Simulation summary

Q: What does rev-vdW-DF2 give for solid C17H45GeN3Si4 (SMILES CC(C)(C)C1=[N+]([Si](C)(C)C)[Ge-]([N]([Si](C)(C)C)[Si](C)(C)C)[N]1[Si](C)(C)C) (P21/c molecular crystal with 4 formula units in the primitive unit cell)?
A: The density is 1.199 g/cm³ and the lattice constant along the unique axis is 10.051 Å.

Q: What does GGA-PBEsol give for the amorphous phase of Ru$_{30}$Al$_{45}$O$_{25}$ (melt-and-quench method) (remark: its elements have begun to separate, so it may depend on the cell's size; a learned potential made the glass)?
A: The density is 5.80 g/cm³.

Task: estimate the r2SCAN+rVV10 result for polar orthorhombic ZrO$_2$ (space group Pca2₁) ((111) thin film under +1% biaxial strain).
Answer: density 5.968 g/cm³ and effective polar phonon frequency 297 cm-1

Q: What does rev-vdW-DF2 give for solid C20H28N8Si (SMILES Cc1cc(C)n([Si](n2nc(C)cc2C)(n2nc(C)cc2C)n2nc(C)cc2C)n1) (P$\bar{1}$ molecular crystal with 4 formula units in the primitive unit cell)?
A: The density is 1.268 g/cm³.

Q: What does r2SCAN+rVV10 give for Al-substituted HfO$_2$ in the tetragonal P42/nmc structure (6.25% of cation sites, filled layer by layer in adjacent planes normal to the polar phase's c axis) with charge-balancing vacancies on 1.56% of the O sublattice (Hf$_{30}$Al$_2$O$_{63}$ supercell, zero stress) (remark: the tetragonal cell is distorted, and is tetragonal only on average)?
A: The density is 10.123 g/cm³ and the effective polar phonon frequency is 264 cm-1.

Q: What does r2SCAN+rVV10 give for tetragonal Hf$_{0.5}$Zr$_{0.5}$O$_2$:Ge,Ti (P42/nmc, 6.25% Ge and 6.25% Ti relative to all cations) (fully relaxed Hf$_{14}$Zr$_{14}$Ge$_2$Ti$_2$O$_{64}$ supercell, one special quasi-random structure)?
A: The density is 7.905 g/cm³.

Q: What does GGA-PBEsol give for randomly distributed Al vacancies in Ni$_2$Al$_3$ in P$\bar{3}$m1, No. 164 (12.0 defects per 100 lattice sites, i.e. 20% of the Al sublattice) (remark: the lattice partly rebuilt itself on relaxing; a cell changed shape, which a film might not allow)?
A: The density is 5.22 g/cm³ and the volume change from the perfect crystal with as many sites (uncertain by 0.5 points or more) is -13.9 %.

Q: What does r2SCAN+rVV10 give for ZrO$_2$ (polar orthorhombic Pca2₁) doped with Dy on 12.5% of the cation sublattice and charge-balanced by vacancies on 3.12% of O sites (fully relaxed Zr$_{28}$Dy$_4$O$_{62}$ supercell, one special quasi-random structure) (remark: a more distorted form of the stress-free polar phase is lower)?
A: The density is 6.260 g/cm³ and the effective polar phonon frequency is 285 cm-1.